First-principles data

Q: What does r2SCAN+rVV10 give for Ba3 N2 Sb2 Sr3 (space group P63/mmc, No. 194)?
A: The me* (∥ ab) is 0.61 mₑ and the electron effective mass me* along the c direction is 0.41 mₑ.

Q: What does r2SCAN+rVV10 give for rubidium thorium chloride (Rb3ThCl7) (space group Cm, No. 8)?
A: The VBM-referenced center of mass of the occupied Cl 3p partial DOS is -1.50 eV.